We ran LDA on MgN₂Zr in No. 166 and found that its V/N is 11.0 A^3/atom.
When Nb₂Ta₃W in No. 65 is calculated with HSE06, the V/N is 17.6 A^3/atom.
When AgCu₂Ru in No. 25 is calculated with HSE06, the theoretical Eg is 0.00 eV.
We ran HSEsol on Cd₂Pb₂SSe₃ in No. 160 and found that its theoretical Eg^dir is 1.118 eV.
When F₆RbTa in No. 225 ([111] axis strained uniaxially by +1%) is calculated with vdW-DF-C09, the energy difference ΔE with respect to the unstrained lattice is -0.042 meV atom⁻¹ and the axial stress under uniaxial loading (tensile positive) is -0.021 GPa.
We ran r2SCAN on CuRuZr₄ in No. 65 ((100)-plane biaxial strain: +0.5%) and found that its unit cell dimension a is 4.604 angstrom, its unit-cell edge length b is 10.82 angstrom, its length of lattice vector c is 4.645 angstrom, its density is 7.602 g/cm³, its mean nearest-neighbor separation is 2.830 angstrom and its shortest Zr nearest-neighbour distance is 2.827 angstrom.
We ran MACE-MPA-0 (machine-learned potential) on Ti2TaAlC2 in P3m1 (remark: without LO-TO splitting) and found that its top zone-centre optical mode is 660 cm⁻¹.
When AgBr₄Cs₃ in No. 221 is calculated with PET-OMAD-S (machine-learned potential), the V/N is 41.0 A^3/atom.